Computed values

formula, space group, system, theory, average volume per atom [Å³ per atom]
Nb4AlC3, P63/mmc, at 2 GPa, PET-OMat-S (machine-learned potential), 13
Ga₃In₂Sc₃, No. 187, "ε_[0001] = -1%, uniaxial", LDA, 20
Zn₄S₂SeTe, No. 25, (010)-plane biaxial strain: -3%, PBEsol, 21
SnGeSi₈, No. 160, (0001)-plane biaxial strain: -0.75%, PBEsol, 21